{"formula": "TiAg₂", "sg": "#191", "xc": "DFT (PBEsol)", "enthalpy of formation [eV/atom]": 0.04}
{"formula": "Nb₂V₂N₅", "sg": "#8", "xc": "DFT (PBEsol)", "enthalpy of formation [eV/atom]": -1.17}
{"formula": "Ca₃Cu₂O₄Br₂", "sg": "#139", "case": "two-dimensional (2D) nanosheet, 1L", "xc": "rVV10", "enthalpy of formation [eV/atom]": -2.06}
{"formula": "Ti₄CdCu", "sg": "#59", "xc": "DFT (PBEsol)", "enthalpy of formation [eV/atom]": -0.06}
{"formula": "FePdSb4", "sg": "P21/c", "xc": "DFT (PBEsol)", "enthalpy of formation [eV/atom]": -0.16}
{"formula": "ordered WSe₀.₅Te₁.₅", "sg": "#11", "case": "two-dimensional (2D) nanosheet, 1L", "xc": "r2SCAN+rVV10", "enthalpy of formation [eV/atom]": -0.12}
{"formula": "Mg₂ZrRh", "sg": "#139", "xc": "r2SCAN meta-GGA", "enthalpy of formation [eV/atom]": -0.38}
{"formula": "Sc₃S₂", "sg": "#166", "xc": "HSE06 hybrid DFT", "remark": "doubtful: it includes the strain energy of another functional's geometry", "enthalpy of formation [eV/atom]": -1.65}
{"formula": "AgZnAsO₄", "sg": "#82", "xc": "DFT-LDA", "remark": "doubtful: it includes the strain energy of another functional's geometry", "enthalpy of formation [eV/atom]": -1.27}
{"formula": "orthorhombic Ba2SiO4", "sg": "Pnma", "xc": "HSE06 hybrid DFT", "enthalpy of formation [eV/atom]": -3.09, "expt.": "formation enthalpy -544.8 kcal/mol"}
{"formula": "In2Ga2BAs5", "sg": "I-4m2", "xc": "PET-MAD-S 1.6+D3(BJ) (machine-learned potential)", "enthalpy of formation [eV/atom]": -0.18}
{"formula": "Bi₂AsS₂", "sg": "#12", "xc": "DFT (PBEsol)", "enthalpy of formation [eV/atom]": -0.25}
{"formula": "Ta₃Nb₂Au", "sg": "#123", "xc": "PET-OMAD-S (machine-learned potential)", "enthalpy of formation [eV/atom]": -0.04}
{"formula": "CaZnGa₃", "sg": "#107", "xc": "PET-MAD-S 1.6 (machine-learned potential)", "enthalpy of formation [eV/atom]": -0.43}
{"formula": "RhCo", "sg": "#156", "xc": "PET-OMat-S (machine-learned potential)", "enthalpy of formation [eV/atom]": 0.06}
{"formula": "ordered Ta₀.₅Nb₂.₅Cd₂", "sg": "#65", "xc": "MS-PBEl", "remark": "doubtful: it includes the strain energy of another functional's geometry", "enthalpy of formation [eV/atom]": 0.10}
{"formula": "Pd₄Au₅", "sg": "#71", "xc": "r2SCAN meta-GGA", "enthalpy of formation [eV/atom]": -0.09}
{"formula": "Ag2BiSbSe4", "sg": "Imma", "xc": "SG4", "remark": "doubtful: it includes the strain energy of another functional's geometry", "enthalpy of formation [eV/atom]": -0.20}
{"formula": "Fe₄Pt₃Pd₂", "sg": "#12", "xc": "SevenNet-l3i5 (machine-learned potential)", "remark": "doubtful: it relaxed to a cell whose proportions differ from the given one's by over 8%", "enthalpy of formation [eV/atom]": -0.20}
{"formula": "VFeSb", "sg": "#194", "xc": "r2SCAN meta-GGA", "enthalpy of formation [eV/atom]": 0.19}
{"formula": "LaScZnIn", "sg": "#131", "xc": "TM", "enthalpy of formation [eV/atom]": -0.27}
{"formula": "In₃AlGaSbAs₄", "sg": "#8", "xc": "MACE-MPA-0+D3(BJ) (machine-learned potential)", "enthalpy of formation [eV/atom]": -0.20}
{"formula": "ZrFeNi₂Pd₂", "sg": "#44", "xc": "PET-OMat-S (machine-learned potential)", "enthalpy of formation [eV/atom]": -0.24}
{"formula": "AuGaSe2", "sg": "Pna21", "xc": "DFT-LDA", "remark": "doubtful: it includes the strain energy of another functional's geometry", "enthalpy of formation [eV/atom]": -0.25}